Simulation summary

Crystal  Theory  Shortest bond from adsorbate Hf to surface N [Å]  Shortest bond from adsorbate Hf to surface Hf [Å]  Shortest bond from adsorbate Cl to surface Hf [Å]  Shortest bond from adsorbate H to surface Hf [Å]  Shortest bond from adsorbate N to surface Hf [Å]  Longest Hf-Cl bond length within the adsorbate [Å]
HfH(NH2)Cl2 adsorbed on Hf/N-terminated HfN(100)  rev-vdW-DF2  2.08  3.11  2.65  2.05  2.31  2.53